First-principles data

Within HSE06 + one-dimensional multiphonon theory, a Ti_{Ga} center in GaP (total spin moment of 0 μB in the +1 charge state and 1 μB in the 0 charge state) (remark: other routes probably dominate; depends on where the coupling is taken; such values missed their lab check badly, and real capture can be far faster) is found to have a direct non-radiative multiphonon capture cross-section for holes at 300 K, defect initially in charge state 0 of 1.3e-21 cm², a direct non-radiative multiphonon capture cross-section for holes at 150 K, defect initially in charge state 0 of 2.5e-22 cm², a direct non-radiative multiphonon capture cross-section for holes at 450 K, defect initially in charge state 0 of 4.6e-21 cm², a nonradiative hole capture coefficient at 300 K, direct multiphonon emission, for a centre initially in charge state 0 of 1.8e-14 cm³/s and a thermal activation energy of σ_p near 300 K, hole capture by the defect in charge state 0 of 0.08 eV.
The Be_{Si}–Cl_{C} pair in 4H-SiC (#186) (hk configuration, C(h) and Si(k) sites, total magnetic moment 1 μ_B for q = 0 and 0 μ_B for q = -1) was studied in r²SCAN + one-dimensional multiphonon theory with HSE06 coupling (remark: depends on the cell's size; from an extrapolated curve; other routes probably dominate; such values missed their lab check badly, and real capture can be far faster), where its direct non-radiative multiphonon capture cross-section for holes at 300 K, defect initially in charge state -1 equals 4.1e-24 cm².
The Al_{Zn}–V_{Ga} pair in ZnGaInO4 (#10) (cation-ordered cell, M = 1 μB at charge -1, M = 0 μB at charge -2) was studied in DD-r²SCAN + one-dimensional multiphonon theory with HSE06 coupling (remark: one charge is never the lowest (negative U); the same atoms are lower as another defect; from an extrapolated curve; such values missed their lab check badly, and real capture can be far faster), where its direct non-radiative multiphonon capture cross-section for holes at 300 K, defect initially in charge state -2 equals 8.8e-17 cm².
Interstitial Ta in wurtzite GaN (P63mc) (net spin 1 μB at charge +2 and 0 μB at charge +1, in a metastable form at charge +2) was studied in HISS + one-dimensional multiphonon theory with HSE06 coupling (remark: the same atoms are lower as another defect; such values missed their lab check badly, and real capture can be far faster), where its electron capture cross section by direct multiphonon emission at 300 K for the defect in charge state +2 equals 5.9e-17 cm².
Tc on Zr's site in monoclinic ZrO2 (P21/c) (net spin 0 μB at charge +3 and 1 μB at charge +2) was studied in HISS + one-dimensional multiphonon theory with HSE06 coupling (remark: the host also self-traps holes; other routes probably dominate; the repulsion is overstated; such values missed their lab check badly, and real capture can be far faster), where its direct non-radiative multiphonon capture cross-section for holes at 300 K, defect initially in charge state +2 equals 9.2e-22 cm².
Within DD-r²SCAN + one-dimensional multiphonon theory with HSE06 coupling, the Ta_{Hf}–H_{i} pair in ZrHfO4 (#7) (spin-polarized, total moment 1 μB at charge state +1 and 0 μB at charge state 0, not the lowest-energy structure but a metastable one at charge state +1) (remark: one charge is never the lowest (negative U); a lower electronic state was found; one vibration describes it poorly; the host also self-traps holes; such values missed their lab check badly, and real capture can be far faster) is found to have a direct non-radiative multiphonon capture cross-section for holes at 300 K, defect initially in charge state 0 of 3.3e-18 cm².
A Sc_{Hf} center in ferroelectric orthorhombic HfO2 (total spin moment of 1 μB in the 0 charge state and 0 μB in the -1 charge state) was studied in DD-r²SCAN + one-dimensional multiphonon theory with HSE06 coupling (remark: the same atoms are lower as another defect; from an extrapolated curve; near or past the s-wave limit, so it only shows fast capture; such values missed their lab check badly, and real capture can be far faster), where its direct non-radiative multiphonon capture cross-section for holes at 300 K, defect initially in charge state -1 equals 4.5e-13 cm².
Within r²SCAN + one-dimensional multiphonon theory with HSE06 coupling, a vacancy of Ti in rutile TiO2 (P42/mnm) (net spin 1 μB at charge -3 and 0 μB at charge -4) (remark: one charge is never the lowest (negative U); one charge would lose its carrier to a band; depends on the cell's size; such values missed their lab check badly, and real capture can be far faster) is found to have an electron capture cross section by direct multiphonon emission at 300 K for the defect in charge state -3 of 1.9e-20 cm².
Within DD-r²SCAN + one-dimensional multiphonon theory with HSE06 coupling, a Rh_{Ti} center in tetragonal TiSrO3 (total spin moment of 1 μB in the 0 charge state and 0 μB in the -1 charge state) (remark: depends on the cell's size; may include a distortion of the host itself; from an extrapolated curve; other routes probably dominate; such values missed their lab check badly, and real capture can be far faster) is found to have a direct non-radiative multiphonon capture cross-section for holes at 300 K, defect initially in charge state -1 of 6e-17 cm².
Within DD-r²SCAN + one-dimensional multiphonon theory with HSE06 coupling, Mn on Al's site in rhombohedral LaAlO3 (R-3c) (net spin 4 μB at charge 0 and 5 μB at charge -1) (remark: depends on where the coupling is taken; such values missed their lab check badly, and real capture can be far faster) is found to have an electron capture cross section by direct multiphonon emission at 300 K for the defect in charge state 0 of 2e-17 cm².
Within r²SCAN + one-dimensional multiphonon theory with HSE06 coupling, a Pb_{Zn} center in ZnSe (total spin moment of 0 μB in the +2 charge state and 1 μB in the +1 charge state) (remark: other routes probably dominate; such values missed their lab check badly, and real capture can be far faster) is found to have a direct non-radiative multiphonon capture cross-section for holes at 300 K, defect initially in charge state +1 of 4e-22 cm².
Within DD-r²SCAN + one-dimensional multiphonon theory with HSE06 coupling, a Sb_{N} center in AlN (total spin moment of 3 μB in the +3 charge state and 2 μB in the +2 charge state) (remark: the spin is unsure; other routes probably dominate; the repulsion is overstated; such values missed their lab check badly, and real capture can be far faster) is found to have a direct non-radiative multiphonon capture cross-section for holes at 300 K, defect initially in charge state +2 of 1.1e-23 cm².
Te on As's site next to a vacancy of Ga in zinc-blende GaAs (F-43m) (net spin 2 μB at charge 0 and 1 μB at charge -1) was studied in HISS + one-dimensional multiphonon theory with HSE06 coupling (remark: from an extrapolated curve; such values missed their lab check badly, and real capture can be far faster), where its direct non-radiative multiphonon capture cross-section for holes at 300 K, defect initially in charge state -1 equals 1e-14 cm².
Within HISS + one-dimensional multiphonon theory with HSE06 coupling, the Al_{Si}–As_{Si} pair in quartz (SiO2) (#154) (total spin moment of 1 μB in the +1 charge state and 0 μB in the 0 charge state) (remark: the carrier changes its orbital on the way; from an extrapolated curve; such values missed their lab check badly, and real capture can be far faster) is found to have a direct non-radiative multiphonon capture cross-section for holes at 300 K, defect initially in charge state 0 of 4.5e-15 cm².
Within HSE06 + one-dimensional multiphonon theory, N on O's site in theta-Al2O3 (C2/m) (on the O site with 4 Al neighbours at a mean 1.93 Å, net spin 1 μB at charge 0 and 0 μB at charge -1, in a metastable form at charge 0) (remark: the carrier changes its orbital on the way; from an extrapolated curve; near or past the s-wave limit, so it only shows fast capture; such values missed their lab check badly, and real capture can be far faster) is found to have a direct non-radiative multiphonon capture cross-section for holes at 300 K, defect initially in charge state -1 of 1.7e-13 cm², a direct non-radiative multiphonon capture cross-section for holes at 150 K, defect initially in charge state -1 of 3.3e-13 cm², a direct non-radiative multiphonon capture cross-section for holes at 450 K, defect initially in charge state -1 of 1.2e-13 cm², a nonradiative hole capture coefficient at 300 K, direct multiphonon emission, for a centre initially in charge state -1 of 7.9e-07 cm³/s and a thermal activation energy of σ_p near 300 K, hole capture by the defect in charge state -1 of -0.02 eV.
Within HISS + one-dimensional multiphonon theory with HSE06 coupling, the N_{O}–H_{i} pair in monoclinic Ga2O3 (O site, CN = 3 (Ga), d_avg = 1.87 Å, M = 1 μB (q = +1), 0 μB (q = 0), metastable at q = 0) (remark: one charge is never the lowest (negative U); the host also self-traps holes; such values missed their lab check badly, and real capture can be far faster) is found to have a direct non-radiative multiphonon capture cross-section for holes at 300 K, defect initially in charge state 0 of 1.4e-24 cm².